Simulation summary

Compound; Case; Method; Remark; Energy relative to the bulk cubic (fluorite, Fm-3m) phase and free H2O at 0 K [meV per cation]
freestanding (100)-oriented cubic fluorite CeO2 (Fm-3m) film 6 cation layers thick; with 1 H2O taken up on each face per 29 Å² cell; one-shot HSE06 on r²SCAN+rVV10 orbitals and geometries; not checked against measurements; 225.3